Calculated properties

r2SCAN meta-GGA predicts that interstitial Al (Al_i) in cubic zinc monosulfide (remark: this charge state isn't settled) has a Bader charge on Al for defect charge state q = -1 of 1.63 e.